First-principles data

Q: What does r2SCAN+rVV10 give for tetragonal (P42/nmc) Hf0.5Zr0.5O2 with Er on 6.25% of the cation sites and compensating vacancies on 1.56% of the O sites (clamped to the polar phase's (001) plane at -2% biaxial strain, in its own lowest orientation, one quasi-random Hf15Zr15Er2O63 cell)?
A: The mean BEC of Er is 3.98 e, the mean BEC of Hf is 5.29 e, the mean BEC of Zr is 5.42 e and the mean BEC of O is -2.68 e.

Q: What does r2SCAN+rVV10 give for polar orthorhombic (Pca21) ZrO2 with Er on 6.25% of the cation sites and compensating vacancies on 1.56% of the O sites ((001) film at 0% biaxial strain, one quasi-random Zr30Er2O63 cell)?
A: The mean BEC of Er is 3.94 e, the mean BEC of Zr is 5.34 e and the mean BEC of O is -2.67 e.

Task: estimate the r2SCAN+rVV10 result for the polar Pca2₁ phase of HfO2 with 6.25 cat.% Er and compensating vacancies on 1.56% of O sites (cell and ions relaxed to zero stress, single Hf30Er2O63 SQS cell).
Answer: mean BEC of Er 3.91 e, mean BEC of Hf 5.17 e and mean BEC of O -2.59 e

Q: What does r2SCAN+rVV10 give for P42/nmc tetragonal HfO2, Er on 6.25% of cation sites, compensating O vacancies on 1.56% of O sites (coherent with the (001) plane of the polar phase at -2% biaxial strain, in its own most stable orientation, one SQS supercell (Hf30Er2O63))?
A: The mean BEC of Er is 3.97 e, the mean BEC of Hf is 5.27 e and the mean BEC of O is -2.63 e.